Calculated properties

## In2 Ir1 O6 (space group P4₂/mnm)
DFT-r2SCAN results
bulk modulus: 187 GPa

## Ag2 Hg1 Mo1 S4(3 0 1) surface (space group I4̄2m)
DFT-r2SCAN results
surface energy: 0.12 J/m²

## Fe6 H1 (space group P4/nmm)
DFT-r2SCAN results
bulk modulus: 172 GPa

## Co1 Ga1 Te5 Y1 (space group P1)
r2SCAN+rVV10 results
energy of formation: -0.68 eV per atom